Simulation summary

We ran r2SCAN on CoIrZnGe [F-43m] and found that its mean Bader basin volume (Co) is 11.1 Å³, its mean Bader basin volume (Ir) is 18.5 Å³, its mean Bader basin volume (Zn) is 10.0 Å³ and its mean Bader basin volume (Ge) is 12.4 Å³.
When Pb7Cl2F12 [P-6] is calculated with r2SCAN, the mean Bader basin volume (Pb) is 20.3 Å³, the mean Bader basin volume (Cl) is 27.8 Å³ and the mean Bader basin volume (F) is 13.7 Å³.
We ran r²SCAN+U on LaYNpO6 [P-31c] and found that its mean Bader basin volume (La) is 19.9 Å³, its mean Bader basin volume (Y) is 12.8 Å³, its mean Bader basin volume (Np) is 14.1 Å³ and its mean Bader basin volume (O) is 16.0 Å³.
When Ni9RhPt2 [P4/mmm] is calculated with r2SCAN, the mean Bader basin volume (Ni) is 10.4 Å³, the mean Bader basin volume (Rh) is 14.5 Å³ and the mean Bader basin volume (Pt) is 16.7 Å³.
We ran r2SCAN on Hf4C2BiSb [P-6m2] and found that its mean Bader basin volume (Hf) is 13.7 Å³, its mean Bader basin volume (C) is 14.9 Å³, its mean Bader basin volume (Bi) is 29.5 Å³ and its mean Bader basin volume (Sb) is 27.7 Å³.
We ran r²SCAN+U on Ca3MgMnO6 [R-3c] and found that its mean Bader basin volume (Ca) is 11.3 Å³, its mean Bader basin volume (Mg) is 4.8 Å³, its mean Bader basin volume (Mn) is 6.4 Å³ and its mean Bader basin volume (O) is 13.5 Å³.
We ran r2SCAN on Zr3Ni2In3 [P-62m] and found that its mean Bader basin volume (Zr) is 15.3 Å³, its mean Bader basin volume (Ni) is 18.1 Å³ and its mean Bader basin volume (In) is 23.5 Å³.
We ran r2SCAN on TiRhIn5 [P4/mmm] and found that its mean Bader basin volume (Ti) is 13.8 Å³, its mean Bader basin volume (Rh) is 20.7 Å³ and its mean Bader basin volume (In) is 22.4 Å³.
We ran r2SCAN on Sr5Ru4O15 [P-3c1] and found that its mean Bader basin volume (Sr) is 15.6 Å³, its mean Bader basin volume (Ru) is 9.8 Å³ and its mean Bader basin volume (O) is 12.2 Å³.
When La3RuC3 [Cmcm] is calculated with r2SCAN, the mean Bader basin volume (La) is 21.9 Å³, the mean Bader basin volume (Ru) is 20.8 Å³ and the mean Bader basin volume (C) is 16.2 Å³.
We ran r2SCAN on MoNi9Sn2 [P4/mmm] and found that its mean Bader basin volume (Mo) is 12.9 Å³, its mean Bader basin volume (Ni) is 11.6 Å³ and its mean Bader basin volume (Sn) is 14.9 Å³.
When TiNb2Se2S4 [R3m] is calculated with r²SCAN+rVV10, the mean Bader basin volume (Ti) is 9.6 Å³, the mean Bader basin volume (Nb) is 12.8 Å³, the mean Bader basin volume (Se) is 27.2 Å³ and the mean Bader basin volume (S) is 24.0 Å³.
When La6Ir3Au2 [C2/m] is calculated with r2SCAN, the mean Bader basin volume (La) is 26.5 Å³, the mean Bader basin volume (Ir) is 33.6 Å³ and the mean Bader basin volume (Au) is 37.8 Å³.
We ran r2SCAN on Sr2Ag3 [Immm] and found that its mean Bader basin volume (Sr) is 21.8 Å³ and its mean Bader basin volume (Ag) is 31.2 Å³.
We ran r2SCAN on BaZnCr2O8 [R-3] and found that its mean Bader basin volume (Ba) is 23.6 Å³, its mean Bader basin volume (Zn) is 8.5 Å³, its mean Bader basin volume (Cr) is 7.0 Å³ and its mean Bader basin volume (O) is 14.2 Å³.
When Rb2Pb2O3 [I213] is calculated with r2SCAN, the mean Bader basin volume (Rb) is 26.6 Å³, the mean Bader basin volume (Pb) is 31.8 Å³ and the mean Bader basin volume (O) is 17.2 Å³.
We ran r2SCAN on Sc7Hf [Fm-3m] and found that its mean Bader basin volume (Sc) is 19.3 Å³ and its mean Bader basin volume (Hf) is 53.8 Å³.
When CoPd2Pt6 [P-6m2] is calculated with r2SCAN, the mean Bader basin volume (Co) is 10.4 Å³, the mean Bader basin volume (Pd) is 14.2 Å³ and the mean Bader basin volume (Pt) is 16.0 Å³.
When Fr2CuMnS4 [Fddd] is calculated with r²SCAN+rVV10, the mean Bader basin volume (Fr) is 41.5 Å³, the mean Bader basin volume (Cu) is 13.1 Å³, the mean Bader basin volume (Mn) is 10.3 Å³ and the mean Bader basin volume (S) is 31.8 Å³.
We ran r2SCAN on Fe2PtAu [Pmmm] and found that its mean Bader basin volume (Fe) is 10.7 Å³, its mean Bader basin volume (Pt) is 17.9 Å³ and its mean Bader basin volume (Au) is 18.6 Å³.
When MgCdTe2 [Pmc2_1] is calculated with r²SCAN+rVV10, the mean Bader basin volume (Mg) is 7.6 Å³, the mean Bader basin volume (Cd) is 24.3 Å³ and the mean Bader basin volume (Te) is 52.0 Å³.
We ran r2SCAN on L12 Pt3Zn [Pm-3m] and found that its mean Bader basin volume (Pt) is 16.5 Å³ and its mean Bader basin volume (Zn) is 9.7 Å³.
We ran r²SCAN+rVV10 on Ba5InI4 [I4/m] and found that its mean Bader basin volume (Ba) is 32.5 Å³, its mean Bader basin volume (In) is 65.0 Å³ and its mean Bader basin volume (I) is 52.6 Å³.
When NbFePt4 [C2/m] is calculated with r2SCAN, the mean Bader basin volume (Nb) is 11.8 Å³, the mean Bader basin volume (Fe) is 10.4 Å³ and the mean Bader basin volume (Pt) is 17.2 Å³.